Calculated properties

BaCa3Te4 (P63/mmc) was studied in r2SCAN+rVV10, where its gap slope with pressure equals -58.9 meV/GPa, its calculated gap slope with log volume equals 2.28 eV, its calculated least direct gap slope with log volume equals 1.30 eV and its hydrostatic bulk modulus equals 38.6 GPa. Mg2Rh3Ga (P-3m1) was studied in r2SCAN meta-GGA, where its shear modulus equals 82.8 GPa, its Young's modulus equals 211 GPa, its Poisson ratio equals 0.28, its density equals 8.36 g/cm³, its hydrostatic bulk modulus equals 157 GPa and its universal anisotropy index equals 0.07.